DFT results

compound; space group; case; theory; remark; result
Hf6O; P-31c; +1% biaxial strain in the (0001) plane; PET-OMat-S (machine-learned potential); -; "energy relative to the unstrained cell 2.910 meV/atom; mean in-plane stress, positive in tension 2.271 GPa"
IrCu2NiAl4; Pmm2; -; PBEsol; -; volume 12.8 Å³/atom
SnSi2; P-3m1; on the lattice of GeSi2; PBEsol; -; "density of states within about 0.2 eV of the Fermi level 0.134 states/eV per atom; shear modulus (Hill average) 28.12 GPa; Young's modulus (Hill average) 78.68 GPa; elastic constant C11 164.7 GPa; elastic constant C12 125.7 GPa; elastic constant C13 96.03 GPa"
Zr3MoC4; C2/m; +4.5% axial strain in the [001] direction; r2SCAN; -; volume 12.6 Å³/atom
Sn3SiO8; C2/m; (001) plane strained biaxially by +1%; r2SCAN; -; "hole mass (harmonic mean over directions) 1.513 m_e; energy relative to the unstrained cell 2.079 meV/atom; mean in-plane stress, positive in tension 3.309 GPa"
Pt3Cd3In2; Pmm2; -; MACE-MPA-0 (machine-learned potential); -; energy of formation -0.20 eV/atom
W3Ti4MoSi8; Pm; +1.6% (010) biaxial strain, out-of-plane dimension fixed; r2SCAN; -; "mean distance to the nearest neighbour 2.519 Å; shortest distance from W to its first shell of neighbours 2.505 Å; longest distance from W to its first shell of neighbours 2.665 Å"
GeSiN2O; P21; (100) plane strained biaxially by +2.25%; HSEsol; doubtful: it includes the strain energy of another functional's geometry; energy relative to the unstrained cell 19.81 meV/atom
Cd3In2GeO8; Cm; -1% axial strain in the [100] direction; PBE; -; mean electron mass 0.16 m_e
Ge2Al2Te5; P-3m1; -; LDA; -; energy of formation -0.24 eV/atom
Cs3KAg2Sb2; Pm; +3% biaxial strain in the (001) plane; HSE06@PBE; -; calculated smallest direct gap 1.574 eV
CdI2-type magnesium iodide; P-3m1; (0001) plane strained biaxially by -1%; r2SCAN+D3(BJ); -; calculated band gap 4.15 eV
BiCoO3; R3c; -; PBEsol; doubtful; density of states within about 0.2 eV of the Fermi level 0.330 states/eV per atom
Ga3AlB2N6; Cm; P = 10 GPa; HSE06@PBE; -; calculated band gap 4.33 eV
HfCo2Cu; P3m1; keeping the TiCo2Cu lattice; PBE; -; "density of states within about 0.2 eV of the Fermi level 0.737 states/eV per atom; mean Fermi velocity 3.210 10⁵ m/s; spin polarisation near the Fermi level -35.60 %; largest spin moment on one atom 1.621 μB"
C15 ZrZn2; Fd-3m; -; PBE; -; density of states within about 0.2 eV of the Fermi level 1.279 states/eV per atom